r2SCAN molecular dynamics predicts that a knocked-on silicon atom in N4 Si3 (β-Si3N4 type, PKA coordinated by 4 N, 182-atom supercell, 0 K, recoil direction about 3° from [-1010] and 55° from the direction to a bonded neighbor, impact parameter 0.9 Å with the N atom 3.2 Å ahead) has a greatest kinetic energy of any other atom (after a recoil of 35.7 eV) of 4.2 eV, a greatest kinetic energy of any other atom (after a recoil of 42.8 eV) of 5.0 eV, a greatest kinetic energy of any other atom (after a recoil of 51.4 eV) of 5.8 eV, a greatest kinetic energy of any other atom (after a recoil of 61.6 eV) of 6.6 eV, a greatest kinetic energy of any other atom (after a recoil of 67.5 eV) of 7.3 eV and a greatest kinetic energy of any other atom (after a recoil of 74 eV) of 8.3 eV.